Calculated properties

crystal & space group & system & functional & remark & result \\
\hline
AgAlTe2 & Pm & Ni substituting for Ag (site 2 of 4), 1 in 8 & r2SCAN & - & density of states within about 0.4 eV of the Fermi level 0.416 states/eV per atom \\
Sn3Ge5 & P-43m, #215 & - & PBE & - & density of states within about 0.4 eV of the Fermi level 0.087 states/eV per atom; energy of mixing from Ge and Sn in the Fd-3m structure 39.54 meV/atom \\
TaFe2 & Fd-3m, #227 & Fe_{Ta}[0], 24 atoms/cell & LAK & - & density of states within about 0.4 eV of the Fermi level 0.714 states/eV per atom; spin polarisation near the Fermi level 11.63 %; largest spin moment on one atom 3.090 μB \\
AlBNAs & P1, #1 & V_{Al}[0], 36 atoms/cell & PBEsol & - & density of states within about 0.4 eV of the Fermi level 0.148 states/eV per atom \\
ZrSi2 & Fddd & - & r2SCAN & - & density of states within about 0.4 eV of the Fermi level 0.325 states/eV per atom \\
Ta4NbWCN5 & Pm, #6 & - & PBE & - & density of states within about 0.4 eV of the Fermi level 0.146 states/eV per atom; energy of mixing from Ta4Nb2CN5 and Ta4W2CN5 in the Pm structure -37.36 meV/atom \\
Mo6GaAl & Pm-3 & - & PBEsol & - & density of states within about 0.4 eV of the Fermi level 0.437 states/eV per atom \\
Pt3PdSi4 & Pm & Sb substituting for Si (site 3 of 4), 1 in 16 & r2SCAN & - & density of states within about 0.4 eV of the Fermi level 0.264 states/eV per atom \\
khatyrkite (Al2Cu) & - & Pt_{Cu}, x_Pt = 12.5% & r2SCAN & - & density of states within about 0.4 eV of the Fermi level 0.337 states/eV per atom \\
MgZn2-type Be2Cr & - & Be_{Cr}[0], 36 atoms/cell & PBE & doubtful & density of states within about 0.4 eV of the Fermi level 0.408 states/eV per atom \\
TaNb3V2N6 & P3m1 & W substituting for Nb (site 2 of 3), 16.7% W & WC & - & density of states within about 0.4 eV of the Fermi level 0.210 states/eV per atom \\
Pt4SSe7 & Pm, #6 & In_{Pt} (site 3 of 3), 1 of 8 replaced & PBEsol & - & density of states within about 0.4 eV of the Fermi level 0.236 states/eV per atom \\